Computed values

HSE06 hybrid DFT run on TlY₂GaS₄ (thallium yttrium gallium sulfide) (R-3m, no. 166) finished: E_form = -1.58 eV/atom